formula & space group & case & theory & remark & result \\
\hline
pseudomorphic Al$_{0.25}$Ga$_{0.75}$As/GaAs(001) & - & interstitial H (charge +1; 5.6 Å into the Al0.25Ga0.75As from the interface; nearest its centre are H at 0.0 Å, As at 1.5 Å and Ga at 1.9 Å) in a stack & PBEsol on HSE06 geometries & atoms' shifts narrowly missed their lab check; one small model of the interface; the alloy is an ordered stand-in & defect-induced As 3d core-level binding-energy shift without final-state effects, for an individual atom 3.3 Å from the defect centre 0.36 eV; defect-induced ΔE$_{B}$(As 3d) (initial state, averaged over 6 atoms 4.2 Å from the defect center) 0.22 eV; defect-induced Ga 2p core-level binding-energy shift without final-state effects, for an individual atom 4.2 Å from the defect centre 0.24 eV; defect-induced Al 2p core-level binding-energy shift without final-state effects, for an individual atom 4.2 Å from the defect centre 0.24 eV \\
SiF$_{4}$ adsorbed on Si-terminated IrSi(011) (axes b < a < c) carrying 15.3 preadsorbed Si per nm² & - & A = 1.57 nm² & rev-vdW-DF2 & the layer is metastable & length of the longest F-Si bond within the adsorbed species 1.58 Å \\
hydroxylated ($\bar{1}$11) surface of monoclinic HfO$_{2}$ with 2.3 terminal and 2.3 bridging OH groups per nm² & - & C atom (in COS; bonded to O and S, and to O of the surface) of reacted COS (turned into CHO2S (with OH from the slab, on Hf)), areal coverage of 0.76 per square nanometer & HSE06 ΔSCF on r2SCAN+rVV10 geometries & not checked against measurements; other products may be lower; less sure, as electrons probably drifted into a level that the hole pulls down & ΔBE(C 1s) vs. C bonded to O and S in COS(g) -1.17 eV \\
bare (100)-oriented copper surface & - & O atom (bonded to Mo, and to 2 Cu of the surface) of intact adsorbed MoO2Cl2, areal coverage of 0.99 per square nanometer & r2SCAN ΔSCF on r2SCAN+rVV10 geometries & not checked against measurements; at best metastable, as a reacted form is lower & ΔBE(O 1s) vs. O bonded to Mo in MoO$_{2}$Cl$_{2}$(g) (adsorbate-free surface work function Φ added) -3.29 eV; O 1s BE shift, initial-state part (adsorbate-free surface WF added, reference: O bonded to Mo in gas-phase MoO$_{2}$Cl$_{2}$) -0.22 eV; O 1s BE shift due to final-state effects, referenced to O bound to Mo in MoO$_{2}$Cl$_{2}$ vapor (WF of the adsorbate-free surface added to the BE) -3.07 eV \\
clean Si$_{0.5}$Ge$_{0.5}$(100)-p(2×2) with asymmetric dimers after uptake of 6.5 HF/nm² & - & removal of one surface atom as SiF3(g), cell area 1.23 nm² & HSE06//r2SCAN+rVV10 & not checked against measurements; a rebuilt layer, which a real surface needn't reach; an upper bound; one random arrangement of the alloy & lowest-energy removal cost among the sites examined, any ligands taken off the surface 2.84 eV \\
MoSi$_{2}$ & I4/mmm & substitutional bismuth on the molybdenum site & optB86b-vdW on r2SCAN geometries & not checked against measurements; may not be converged with the cell's size & Bi impurity formation energy, referenced to bulk Bi and bulk Mo 7.57 eV \\
B-doped AlN (P63mc, 2.78% of Al sites substituted, 1.3×10²¹ cm⁻³) & - & periodic dopants in charge state q = 0, undoped lattice parameters from r2SCAN, w/o SOC & LAK on r2SCAN geometries & the same calculation in HSE06 missed its lab check & theoretical doping-induced band gap change between the host-like band edges -0.145 eV \\
sphalerite-type AlN with Li and Ti occupying 2.08% and 4.17% of the cation sublattice, respectively & - & 0 GPa, Al$_{45}$Ti$_{2}$LiN$_{48}$ quasirandom supercell, single configuration & r2SCAN meta-GGA & not checked against measurements & lattice constant a 4.384 Å \\
reaction CoCp(CO)2* → Co(CO)2* + (Cp)* on Si-terminated CoSi2(111) precovered with 2.7 N(CH3)2 per nm² & - & A = 1.49 nm² & rev-vdW-DF2 & a lower path may have been missed; the saddle is mainly another motion than the bond's breaking; DFT didn't follow the whole path & Co–C distance in the transition state, breaking bond 2.10 Å; modulus of the imaginary harmonic frequency of the transition structure on a rigid slab 69 cm-1; net Bader charge of the adsorbate at the transition state -0.60 e; E$_{ZPE}$(TS) − E$_{ZPE}$(IS) -0.10 eV \\
amorphous 1:4:1 indium-gallium-zinc oxide & - & O atom (of a hydroxyl; neighbours Ga at 1.85 Å (which has 4 O), In at 2.22 Å (6 O); H at 0.969 Å; 0.97 Å from the defect) at interstitial H (charge +1; as a hydroxyl; nearest metals Ga at 2.5 Å, In at 2.7 Å, Ga at 2.8 Å, In at 3.1 Å and Ga at 3.2 Å), 1 eV broadening, energies calibrated against the measured ZnO peak & LAK with a full core hole on r2SCAN geometries & such values missed their lab check; a learned potential made the glass & onset energy of the oxygen K-edge NEXAFS spectrum at the 0.25 Mb level 533.93 eV; O K-edge XAS centroid (528–548 eV) 539.38 eV; O K-edge absorption peak energy (single peak) 536.0 eV \\
single Mn_ad on bare, dimerized Si(100) (buckled, p(2×2)) & - & - & HSE06+D3(BJ)//r2SCAN+rVV10 & the same calculation in r2SCAN+rVV10 missed its lab check on metal adatoms; the adatom is metastable, as it's lower once it enters or rearranges the surface; D3's coefficients switch near this geometry; functionals disagree on its spin & adatom adsorption energy E$_{ads}$ (gas-phase atom as zero, negative if bound) -2.295 eV \\
monoclinic ZrO$_{2}$ & - & complex formed by substitutional chlorine on the oxygen site and substitutional yttrium on the zirconium site, charge +1, spin 1/2, on the O site with 3 Zr at a mean 2.09 Å, about C1 symmetry, nucleus: Zr with 6 O at 2.02 to 2.30 Å and 1 Cl at 2.47 Å, 2.3 Å from the atom with the most spin & HSE06 hybrid DFT & this charge is never the stable one; the isotropic part lacks core polarization & b(⁹¹Zr) (axial hf coupling, A∥ = a + 2b) -0.38 MHz \\
amorphous 3:2:1 indium-gallium-zinc oxide & - & O atom (bonded to 1 In and 2 Ga; 3.36 Å from the defect) at an O vacancy (charge +2; the missing O was bonded to 1 In and 2 Ga; nearest metals In at 2.3 Å, Ga at 2.3 Å, Ga at 2.4 Å, In at 2.9 Å and In at 3.4 Å) & r2SCAN meta-GGA & such values missed their lab check; a learned potential made the glass; includes a lasting rearrangement of the glass & nuclear quadrupole coupling constant C_Q of ¹⁷O 5.54 MHz; asymmetry parameter of the nuclear quadrupole interaction 0.54 \\
cubic Y$_{2}$O$_{3}$ & Ia$\bar{3}$ & complex formed by substitutional silicon on the yttrium site and an oxygen self-interstitial, charge +1, C1 symmetry, local vibrational mode: the 2nd highest of 5, mainly a stretch of O-Si & HSE06 at r2SCAN's lattice & its lab check passed, but had no case like this & harmonic frequency 893 cm-1 \\
beta-Si$_{3}$N$_{4}$ & - & complex formed by substitutional oxygen on the nitrogen site and a nitrogen monovacancy, first N site 3-coordinate by Si, mean 1.73 Å, second N site 3-coordinate by Si, mean 1.74 Å, spin-only moments 0 μB (charge 0) and 1 μB (charge -1), charge 0 in a higher-lying local minimum & DD-r2SCAN & such barriers missed their lab check, and real ones can be far lower & Marcus barrier for electron capture in charge state 0 0.92 eV; Marcus-theory energy barrier to hole capture, initial charge -1 1.42 eV \\
zinc-blende GaAs & - & substitutional tantalum on the gallium site, total magnetization (μB): 1 for q = +1, 2 for q = 0 & HISS + one-dimensional multiphonon theory with HSE06 coupling & other routes probably dominate; such values missed their lab check badly, and real capture can be far faster & direct MPE hole capture cross section at 300 K (initial charge 0) 2.9e-24 cm² \\
aqueous conversion of [Ce(HPO4)(H2PO4)(H2O)4] (distorted pentagonal bipyramidal, doublet, ligand bound by 3 phosphoryl O, protonated at phosphoryl O ×3) to [Ce(HPO4)(H2PO4)(H2O)7] (tricapped trigonal prismatic, doublet, ligand bound by 2 phosphoryl O, protonated at phosphoryl O ×3) & - & balanced by liquid water; ligand, in any protonation state: phosphate & LC-ωPBE-D3(BJ)/SMD//B3LYP-D4 with no outer waters & not checked against measurements & standard-state Gibbs free energy change (25 °C) 30.6 kJ/mol \\
amorphous In-Zn oxide (In:Zn = 5:1) & - & Zn atom (bonded to 5 O; 2.78 Å from the defect) at interstitial H (charge +1; as a hydroxyl; nearest metals In at 2.4 Å, In at 2.6 Å, Zn at 2.8 Å, In at 2.8 Å and In at 2.8 Å) & LAK on r2SCAN geometries & such values missed their lab check; a learned potential made the glass; the sign means little, as η is near 1 & ⁶⁷Zn NQCC (C_Q) 26.4 MHz \\
α-cristobalite SiO2(101) with 4.9 OCH3 per nm² & - & band of the O-C stretch of CH3 bonded to O (mixed with the Si-O stretch of O bonded to C and Si; 8 modes per cell), 1.6 nm² cell & rev-vdW-DF2 & such values missed their lab check in r2SCAN+rVV10 & intensity-weighted band centre (harmonic) 1102 cm-1 \\
amorphous Al$_{2}$O$_{3}$ surface at a coverage of 7.2 F atoms per nm² & - & surface F atom (bonded to 2 Al; level with the adsorbate-free surface's top heavy atom) beside reacted SiHCl3 (split into Cl2HSi (on O) and Cl (on Al)), areal coverage of 0.90 per square nanometer & r2SCAN ΔSCF on r2SCAN+rVV10 geometries & its lab check passed, but had no case like this; one small patch, and a learned potential made the glass; the surface is metastable, as it has a lower form; other products may be lower & BE(F 1s) relative to E$_{vac}$ of the surface prior to adsorption (single-line experimental calibration) 692.54 eV \\
SiO$_{2}$-covered 4H-SiC(1$\bar{1}$00) & - & Si atom (bonded to 4 O at 1.59 to 1.77 Å; 3.9 Å from the defect's centre; 3.0 Å into the amorphous SiO2 from the interface) at an O vacancy (charge +2; 4.6 Å into the amorphous SiO2 from the interface) in a stack & r2SCAN ΔSCF on HSE06 geometries & atoms' shifts narrowly missed their lab check; one small model of the interface; atoms move off their sites; the frozen core made Si's shifts 12% too large in test molecules; includes this model's interface dipole; not converged with the cell's size & Si 2p core-level shift (CLS) referenced to the average binding energy inside the 4H-SiC with the defect absent 3.85 eV \\
Ge (Fd-3m) doped with 1.56 at.% substitutional S (6.8×10²⁰ cm⁻³) & - & periodically repeated neutral dopants, lattice constants fixed at the undoped r2SCAN values & r2SCAN meta-GGA & - & mean lattice strain Δa/a on cell relaxation 0.163 %; linear lattice dilation per unit dopant density 2.38 Å3 \\
one B atom on free-standing monolayer h-BN with a 21.8° tilt boundary of pentagons and heptagons, with B-B bonds & - & side-asymmetric relaxed defect, upper side defined by convention & rev-vdW-DF2 on r2SCAN+rVV10 geometries & barely checked against measurements & energy required to remove the atom from its most stable site to the free-atom state 2.80 eV; ΔE$_{trap}$ at the deepest site (relative to a pristine-sheet adatom, negative if trapped) -2.14 eV \\
surface reaction CH$_{2}$C(O)CCHC_ads → CHC(O)CCHC_ads + H_ads on single-crystal Ir(100) & - & - & RPBE//rev-vdW-DF2 & - & reaction barrier measured from the adsorbed reactant 0.24 eV \\